## Sn2CuAg2Co (Immm)
SevenNet-l3i5 (machine-learned potential) results
remark: not the ground state
formation energy: 0.11 eV/atom

## Ni6TaSb (P4/mmm)
WC results
density of states within about 0.2 eV of the Fermi level: 0.738 states/eV per atom

## CuCoBa2N2 (Pmmm)
GGA-PBEsol results
volume: 18.4 Å³/atom

## BiGaCd2O6 (R3)
HSE results
volume: 12.2 Å³/atom